First-principles data

DFT-PBEsol run on Ni2InGa2, (10-10) film, about 11 Å thick (on the ordered crystal's own axes), with Zn for the outermost Ga finished: computed bandgap = 0.00 eV